DFT results

crystal & symmetry & case & theory & remark & result \\
\hline
orthorhombic Fe$_3$Pt$_2$PdNi$_6$ & Pmm2, orthorhombic & - & WC & - & mean density of states in a window of roughly ±0.4 eV centred on E$_F$ 0.904 states/eV per atom; spin polarization near the Fermi level -58.14 %; maximum local spin moment 3.062 μ_B \\
IrCo3Ni & Imm2 & -2% biaxial strain in the (010) plane & HSE06 & - & mean density of states in a window of roughly ±0.4 eV centred on E$_F$ 0.429 states/eV per atom; maximum local spin moment 2.174 μ_B \\
Hf4TiNbN6 & P3m1 & - & LDA & - & mean density of states in a window of roughly ±0.4 eV centred on E$_F$ 0.337 states/eV per atom \\
orthorhombic Hf$_3$Ru$_4$Ge$_4$ & Immm, orthorhombic & lattice fixed to that of Hf$_3$Ni$_4$Ge$_4$ & rSCAN & - & mean density of states in a window of roughly ±0.4 eV centred on E$_F$ 0.522 states/eV per atom \\
tetragonal Pd$_3$PtCu$_4$ & P4/mmm, tetragonal & ordered P4/mmm structure with 33% unlike-atom pairs & HSE06 & - & mean density of states in a window of roughly ±0.4 eV centred on E$_F$ 0.537 states/eV per atom \\
orthorhombic Ru$_4$O$_5$ & Cmcm, orthorhombic & - & HSE06 & - & mean density of states in a window of roughly ±0.4 eV centred on E$_F$ 0.236 states/eV per atom \\
orthorhombic Y$_3$Fe$_3$Sn & Cmcm, orthorhombic & - & r²SCAN & - & mean density of states in a window of roughly ±0.4 eV centred on E$_F$ 0.898 states/eV per atom; spin polarization near the Fermi level -34.87 %; maximum local spin moment 2.665 μ_B \\
hexagonal Mn$_5$Si$_3$ & P6$_3$/mcm, hexagonal & (0001) plane strained biaxially by +0.5% & r²SCAN & doubtful: the average over energy may be far from the value at the Fermi level itself, and can even change the other way & mean density of states in a window of roughly ±0.4 eV centred on E$_F$ 0.940 states/eV per atom \\
Ta2Sn2S7Se & P3m1 & - & LDA & - & mean density of states in a window of roughly ±0.4 eV centred on E$_F$ 0.319 states/eV per atom \\
monoclinic Nb$_2$MnSe$_4$ & C2/m, monoclinic & magnetic ordering: ferromagnetic & PBEsol & - & mean density of states in a window of roughly ±0.4 eV centred on E$_F$ 0.507 states/eV per atom; spin polarization near the Fermi level 12.60 %; maximum local spin moment 3.697 μ_B \\
tetragonal ZrTi$_2$Si$_3$ & I4/mmm, tetragonal & lattice fixed to that of ZrPd$_2$Si$_3$ & PBEsol & - & mean density of states in a window of roughly ±0.4 eV centred on E$_F$ 0.695 states/eV per atom \\
trigonal In$_3$B$_5$N$_5$As$_3$ & P3m1, trigonal & - & rev-vdW-DF2 & - & mean density of states in a window of roughly ±0.4 eV centred on E$_F$ 0.332 states/eV per atom \\
Fe5B2 & C2/c & - & r²SCAN & - & mean density of states in a window of roughly ±0.4 eV centred on E$_F$ 0.494 states/eV per atom; spin polarization near the Fermi level -32.62 %; maximum local spin moment 2.670 μ_B \\
hexagonal Pd$_5$AuIn$_3$ & P6$_3$/mcm, hexagonal & under 2.5 GPa pressure & HSE06 & - & mean density of states in a window of roughly ±0.4 eV centred on E$_F$ 0.292 states/eV per atom \\
rhombohedral W$_3$Zn$_3$O$_8$ & R$\bar{3}$m, rhombohedral & - & LDA & - & mean density of states in a window of roughly ±0.4 eV centred on E$_F$ 0.283 states/eV per atom \\
monoclinic Y$_5$Ge$_2$O$_{12}$ & C2/m, monoclinic & -1.2% strain applied along the [100] axis & r²SCAN & - & mean density of states in a window of roughly ±0.4 eV centred on E$_F$ 0.658 states/eV per atom; strain-induced change in total energy 1.349 meV/atom; σ (uniaxial, tension positive) -2.579 GPa \\
orthorhombic TaNb$_5$As$_6$ & Amm2, orthorhombic & - & BLYP & - & mean density of states in a window of roughly ±0.4 eV centred on E$_F$ 0.339 states/eV per atom \\
Nb10Pb7 & P-31m & -1.6% biaxial strain in the (0001) plane & r²SCAN-L & - & mean density of states in a window of roughly ±0.4 eV centred on E$_F$ 0.664 states/eV per atom \\
monoclinic Ta$_2$MoWSi$_2$C$_6$ & Cm, monoclinic & (001) plane strained biaxially by +1.2% & HSE06 & - & mean density of states in a window of roughly ±0.4 eV centred on E$_F$ 0.266 states/eV per atom; strain-induced change in total energy 4.254 meV/atom; half-trace of the in-plane stress tensor (compression negative) 4.552 GPa \\
Mg4TeSeS10 & P-1 & at 2 GPa & SCAN & - & mean density of states in a window of roughly ±0.4 eV centred on E$_F$ 0.205 states/eV per atom \\
Zr5MnSb3 & P63/mcm & no spin & r²SCAN & - & mean density of states in a window of roughly ±0.4 eV centred on E$_F$ 0.731 states/eV per atom; total energy relative to the ferromagnetically initialized calculation 538.7 meV per Mn atom \\
orthorhombic IrNi$_6$Cu$_5$ & Immm, orthorhombic & - & TM & - & mean density of states in a window of roughly ±0.4 eV centred on E$_F$ 1.142 states/eV per atom; spin polarization near the Fermi level -19.63 %; maximum local spin moment 0.317 μ_B \\
Co5NiIn6 & Cmmm & - & r²SCAN & - & mean density of states in a window of roughly ±0.4 eV centred on E$_F$ 0.601 states/eV per atom; spin polarization near the Fermi level -37.83 %; maximum local spin moment 1.187 μ_B \\
monoclinic ordered Ta$_{2.5}$Nb$_{1.5}$N$_3$ & C2/m, monoclinic & - & PBEsol & - & mean density of states in a window of roughly ±0.4 eV centred on E$_F$ 0.352 states/eV per atom; Hill shear modulus 156.4 GPa; E$_{VRH}$ 403.7 GPa; polycrystalline Poisson's ratio ν (Hill average) 0.290; longitudinal wave speed c$_L$ in a polycrystal 6.396 km s⁻¹; S-wave velocity of the polycrystalline material 3.477 km s⁻¹ \\
cubic ZnSbAs & P2$_1$3, cubic & under 1 GPa pressure & MS1 & - & mean density of states in a window of roughly ±0.4 eV centred on E$_F$ 0.485 states/eV per atom \\
monoclinic Zr$_3$SnSe$_2$Te$_6$ & P2/m, monoclinic & - & rev-vdW-DF2 & - & mean density of states in a window of roughly ±0.4 eV centred on E$_F$ 0.444 states/eV per atom \\
orthorhombic Cu$_2$SnSiP$_4$ & Ama2, orthorhombic & - & r²SCAN & doubtful: the average over energy may be far from the value at the Fermi level itself, and can even change the other way & mean density of states in a window of roughly ±0.4 eV centred on E$_F$ 0.327 states/eV per atom \\
monoclinic Ni$_3$PtAu$_2$Cu$_9$ & Cm, monoclinic & - & vdW-DF-C09 & - & mean density of states in a window of roughly ±0.4 eV centred on E$_F$ 0.708 states/eV per atom \\
monoclinic Y$_4$Au$_4$SiGe$_3$ & Cm, monoclinic & - & vdW-DF3-opt1 & - & mean density of states in a window of roughly ±0.4 eV centred on E$_F$ 0.440 states/eV per atom \\
Al3Se2S & C2/m & Immm order & SG4 & - & mean density of states in a window of roughly ±0.4 eV centred on E$_F$ 0.404 states/eV per atom \\
cubic BaNiSi & P2$_1$3, cubic & - & LDA & - & mean density of states in a window of roughly ±0.4 eV centred on E$_F$ 0.397 states/eV per atom \\
W2MoCrN4 & P-6m2 & - & PBEsol & - & mean density of states in a window of roughly ±0.4 eV centred on E$_F$ 0.537 states/eV per atom \\